Computed values

Sr<sub>4</sub>Ir<sub>4</sub>CdInSi<sub>2</sub> [I4mm, no. 107] was studied in optB88-vdW (remark: doubtful: it includes the strain energy of another functional's geometry), where its mixing enthalpy with respect to P4mm Sr<sub>2</sub>Ir<sub>2</sub>InSi and P4mm Sr<sub>2</sub>Ir<sub>2</sub>CdSi equals 0.276 meV per atom.